Simulation summary

Rb2AuH5 [I4mm] (on the lattice of Cs2AuH5) was studied in HSE06, where its theoretical band gap E_g equals 2.6 eV.
Within r²SCAN, tetragonal AgVGe [#129] (fixed MgVGe cell) is found to have a product of resistivity and electron mean free path along the c direction of 17.77 10⁻¹⁶ Ω m².
Within HSE06+D3(BJ), Zr2SnPtSe4Te4 [Cm] is found to have a volume of 26 Å³ per atom.
Within HSE06, Ga4AlP4Sb [Imm2] (-1% biaxial strain in the (001) plane) is found to have a maximum first-shell bond length around phosphorus of 2.389 Å and a (001) out-of-plane strain of 0.873 %.
Within r²SCAN+rVV10, orthorhombic Na₂Pd₃O₄ [#71] is found to have a volume of 12 Å³ per atom.
monoclinic CdPSeS₂ [#12] was studied in HSE06+D3, where its lowest ω_opt(Γ) (< 0 if imaginary) equals 22.29 1/cm.
monoclinic ordered Zn₀.₅Cd₀.₅P₂ [#7] was studied in SevenNet-0 (machine-learned potential), where its formation energy per atom equals -0.2 eV atom⁻¹.
Within HSE06, orthorhombic Ti₂Mo [#63] is found to have a theoretical band gap E_g of 0.0 eV.
Within MGGAC, rhombohedral In₂B₅Sb₇ [#160] is found to have a DOS near E_F (about ±0.4 eV) of 0.194 states/eV per atom.
tetragonal CoNi₅ [#123] was studied in HSE03, where its net spin moment equals 1.0 μB/atom.
Within PET-OMat-S (machine-learned potential), Sn4S6SeTe [R3m] is found to have a Voigt–Reuss–Hill shear modulus of 23.02 GPa, a Hill Young's modulus E_H of 56.75 GPa, a c11 of 67.53 GPa, a c12 of 17.19 GPa, a c13 of 17.53 GPa and a c33 of 80.03 GPa.
orthorhombic ordered Rb₀.₅K₀.₅BrF [#63] (under biaxial strain of +3% in the (100) plane) was studied in HSE06, where its theoretical lowest direct band-gap energy E_dir equals 3.295 eV.